At the TASK level, S_O near the amorphous HfO2/WS2 monolayer heterointerface (interface 1, depth 3.0 Å into a-HfO2, 3 hafnium neighbors) (remark: one site in one model; one charge is only metastable; includes a wider rearrangement of the stack; the same calculation in HSE06 missed its lab check) shows a transition level above valence band of monolayer WS2 (+1/0) of -0.55 eV.